Calculated properties

α-cristobalite SiO₂(101) surface with 4.9 single silanol groups per nm², C atom (in C12H34HfN4; bonded to 2 H, N and C; one of 4 alike) of reacted Hf(NEtMe)4 (turned into C12H34HfN4 (with H2 from the slab, on O)), at a coverage of 0.61/nm² / HSE06 ΔSCF on r2SCAN+rVV10 geometries (remark: its lab check passed, but had no case like this; other products may be lower) / C 1s XPS peak position on a binding-energy scale zeroed at the adsorbate-free surface's vacuum level and calibrated with one measured line 291.94 eV